{"formula": "gaseous Hf(OMe)4(py)", "case": "name: tetramethoxo(pyridine)hafnium", "xc": "ωB97M-V without VV10//ωB97X-D3(BJ)", "electric dipole moment [D]": 4.12}
{"formula": "gaseous Mo(N(CH3)2)3(NH2NH)", "xc": "ωB97X-D3(BJ)", "electric dipole moment [D]": 2.14}
{"formula": "gaseous Ru(CH2CHCH2)2(cod)", "case": "cod: 1,5-cyclooctadiene", "xc": "ωB97X-D3(BJ)", "electric dipole moment [D]": 0.11}
{"formula": "gaseous Cr(CO)5(NCMe)", "case": "name: (acetonitrile)pentacarbonylchromium", "xc": "ωB97M-V without VV10//ωB97X-D3(BJ)", "electric dipole moment [D]": 7.79}